Task: estimate the r2SCAN+SOC result for Hg4Zn5CdS6Te4 in Cm (remark: doubtful: it includes the strain energy of another functional's geometry).
Answer: excess enthalpy over a mechanical mixture of R3m Hg$_{2}$Cd$_{3}$S$_{3}$Te$_{2}$ and R3m Hg$_{2}$Zn$_{3}$S$_{3}$Te$_{2}$ -2.229 meV per atom